Calculated properties

DFT (PBEsol) run on BaMoSbO6 (P312), (11-20) surface, 8.1 Å film finished: workfunction = 6.6 eV
mBEEF run on Nb7B6S (P-1), close pair (remark: doubtful: it includes the strain energy of another functional's geometry) finished: E(pair) − E(isolated defects) = 0.220 eV
r²SCAN+D3(BJ) run on Cs2CaClI3 (Immm), (010) surface, 12.1 Å film (remark: doubtful: it includes the strain energy of another functional's geometry) finished: surface energy per unit area = 0.2 J/m²
DFT (r2SCAN) run on Mn₆Cr₂ZrHf₃ (R3m) (remark: doubtful) finished: computed band gap = 0.0 eV
DFT (r2SCAN) run on Mn3Fe4 (R3m), Ru substituting for Fe (site 1 of 4), 6.25% Ru (remark: not the ground state) finished: a-axis lattice constant = 2.667 Å, cell parameter along the c axis = 45.96 Å, ⟨d_NN⟩ (dopant site, 12-fold coordination) = 2.657 Å, change in average atomic volume = 5.435 %
rVV10 run on Sn₂ZrSe₆ (P3̄1m), ultrathin sheet, 1-layer finished: enthalpy of formation = -0.5 eV per atom
DFT (PBEsol) run on Ga₂Pd₆Sc (0 1 0) surface (C2/m), slab thickness = 4.5 Å finished: surface energy per unit area = 1.3 J/m²
DFT (r2SCAN) run on SnGaAg₂Ba (1 0 0) surface (P4/nmm), slab thickness = 11.8 Å finished: DOS within ~0.2 eV of E_F = 0.545 states/eV per atom
hybrid DFT (HSE06) run on SnGe2Si2 (C2/m) finished: computed min. direct gap = 0.905 eV
DFT (r2SCAN) run on Bi4Se4I3Cl (Pm) finished: V/N = 34 Å^3/atom
rVV10 run on Ni₂PdPtSi₂ (P4mm), neutral antisite Pd on the Si sublattice (PdSi) (next to 4 Ni, 4 Pd and 1 Pt), 24-atom simulation cell, with respect to the elemental phases (remark: doubtful: it includes the strain energy of another functional's geometry) finished: E_f = 3.0 eV
PET-OMat-S (machine-learned potential) run on PbRhCe (101̄0) surface (P6̄2m), slab thickness = 6.5 Å finished: surface energy per unit area = 0.7 J/m²
hybrid DFT (HSE06) run on SnGaIr₂Sr (Cmme), Sb substitutional on Sn (SbSn), substituted fraction x = 1/6 finished: DOS within ~0.4 eV of E_F = 0.346 states/eV per atom
DFT (r2SCAN) run on GaMoNbTi (P4mm), neutral antisite Nb on the Ti sublattice (NbTi), 32 atoms per supercell finished: average outward displacement of the defect's nearest neighbors = 0.012 Å, maximum host-atom displacement = 0.030 Å
hybrid DFT (HSE06) run on Al₅Ni₂Co₂Ru (P4mm) (remark: doubtful: it includes the strain energy of another functional's geometry) finished: enthalpy of formation = -0.7 eV per atom
DFT (r2SCAN) run on InNiRhMg (F4̄3m), neutral antisite In on the Ni sublattice (InNi), 32 atoms per supercell finished: average outward displacement of the defect's nearest neighbors = 0.129 Å, maximum host-atom displacement = 0.132 Å
DFT (r2SCAN) run on h-lithium manganese borate, Pb substitutional on Li (PbLi), substituted fraction x = 1/6 (remark: not the ground state) finished: total magnetic moment per cell = 29 Bohr magnetons, maximum spin magnetic moment on a single atom = 4.303 Bohr magnetons
rVV10 run on Ta₂MnS₆ (C2/m), ultrathin sheet, 1-layer finished: enthalpy of formation = -0.9 eV per atom
DFT (PBEsol) run on Sn₆CuCo (101̄0) surface (R3̄), slab thickness = 8.8 Å finished: workfunction = 4.2 eV
hybrid DFT (HSE06) run on L12 Rh₃Sc (3 1 1) surface, slab thickness = 3.5 Å finished: computed band gap = 0.0 eV
LAK run on WYAs₃ (P2₁/m) finished: computed band gap = 0.0 eV
vdW-DF-C09 run on In₃Au₅ (Cmcm), Pb substitutional on In (PbIn) (7-fold site), substituted fraction x = 1/12 finished: DOS within ~0.4 eV of E_F = 0.315 states/eV per atom
DFT (r2SCAN) run on Hf₃CN₂ (P4/mmm), neutral vacancy on the N sublattice (VN) (site 2 of 3), 48-atom simulation cell, with respect to the elemental phases (remark: doubtful) finished: E_f = 3.5 eV
rMS-RPBEl run on Nb8RuAl3C4 (Imm2) finished: DOS within ~0.4 eV of E_F = 0.401 states/eV per atom